When Ga₄AsBi₃ [No. 160] is calculated with r2SCAN, the average DOS within approximately ±0.2 eV of the Fermi level is 0.076 states/eV per atom.
We ran r2SCAN on Zr₂CSb [No. 194] and found that its average DOS within approximately ±0.2 eV of the Fermi level is 0.491 states/eV per atom.
We ran LAK on InPdTi [No. 194] and found that its average DOS within approximately ±0.2 eV of the Fermi level is 0.746 states/eV per atom.
We ran HSE06 on YAsTe [No. 129] (at a pressure of 4.5 GPa) and found that its average DOS within approximately ±0.2 eV of the Fermi level is 0.259 states/eV per atom.
When L12 TiPd3 [Pm-3m] is calculated with HISS (remark: doubtful: the average over energy may be far from the value at the Fermi level itself, and can even change the other way), the average DOS within approximately ±0.2 eV of the Fermi level is 0.296 states/eV per atom.
When NiSi [No. 129] (cell parameters taken from PdSi) is calculated with SCAN, the average DOS within approximately ±0.2 eV of the Fermi level is 0.369 states/eV per atom and the Fermi velocity averaged over the Fermi surface is 5.263 10⁵ m/s.
We ran WC on ZnAu₂Pd₂ [No. 139] and found that its average DOS within approximately ±0.2 eV of the Fermi level is 0.269 states/eV per atom.
When GaAg₂Ca₃ [No. 123] is calculated with PBEsol, the average DOS within approximately ±0.2 eV of the Fermi level is 0.609 states/eV per atom.